First-principles data

Calculations on the reaction N-H* + Hf(OiPr)4 → N-Hf(OiPr)3* + iPrOH (Hf(OiPr)4 = tetraisopropoxohafnium) at a full inhibitor layer of acetic acid (bound by AcOH + NH2* → C2H3O2* + NH3; 4.3 per nm²) on amorphous Si3N4 with surface densities of 4.3 NH2 and 4.3 NH per nm² (1.16 nm² surface unit cell) with r2SCAN+rVV10 (remark: one patch of a glass that a learned potential made; the slab has a lower form) yield a Bader charge of the reacting N atom at the transition state of -2.18 e, a Bader charge of the reacting H atom at the transition state of 0.57 e, a Bader charge of the reacting Hf atom at the transition state of 2.63 e and a Bader charge of the reacting O atom at the transition state of -1.22 e.